Y4CoAg (C2/c) | DFT-PBEsol | volume 24.6 Å³ per atom
Mg2InPN4 (Pmn21) | PET-OMat-S (machine-learned potential) | volume 12.2 Å³ per atom
PtSe4 (P21/c) | r²SCAN+D3(BJ) | volume 22.7 Å³ per atom
MoInO4 (Cmmm) | PET-OMat-S (machine-learned potential) | volume 12.5 Å³ per atom
Li4SnSiS6 (P1) | DFT-PBEsol | volume 20.4 Å³ per atom
Hf3ZrNi4Ga2BiSb (C2) | DFT-r2SCAN | volume 18.0 Å³ per atom
Ti6SnSb2 (P-62m) | DFT-PBEsol | volume 18.5 Å³ per atom
CsRbAs3 (Fmmm) | DFT-PBEsol | volume 36.8 Å³ per atom
Sr2MnReSi2 (P-4m2) | N12 | volume 22.9 Å³ per atom
Al12Si (Im-3) | DFT-PBEsol | volume 16.7 Å³ per atom
AlGaTeSe4 (I-4) | PBEsol+D3(BJ) | volume 23.8 Å³ per atom
Cs4K3RbHg4Te4 (P222) | DFT-HSE06 | volume 42.5 Å³ per atom